Simulation summary

Compound & Symmetry & Method & Result \\
\hline
C6CsInN6Ru & F-43m, no. 216 & r2SCAN & formation energy per atom -0.08 eV per atom \\
ordered CdTe0.5S0.5 & R3m, no. 160 & r2SCAN+rVV10 & volume per atom 29.6 Å³/atom \\
CrO27Zn26 (100) surface & Fm-3m, no. 225 & r2SCAN & work function 3.03 eV \\
Ba12O36W2Zr9 & Cmmm, no. 65 & HSE06 & computed band-gap energy 3.99 eV \\